a-InGaZnO₄ (low density, 5.24 g/cc), In atom (neighbours O at 2.00, 2.06, 2.12 and 2.12 Å; nearest metal Ga at 3.11 Å; 4.31 Å from the defect) at an O vacancy (charge +1; the missing O was bonded to 2 In and 2 Zn; nearest metals In at 2.2 Å, Zn at 2.4 Å, In at 2.5 Å, Zn at 2.6 Å and Ga at 3.7 Å) by LAK on r2SCAN geometries (remark: a learned potential made the glass; this form is never the stable one in HSE06) => s contribution to the local spin moment in the PAW sphere 0.002 electrons, p-orbital spin population in the atom's PAW sphere 0.002 electrons, d contribution to the atomic spin moment inside the PAW sphere 0.000 electrons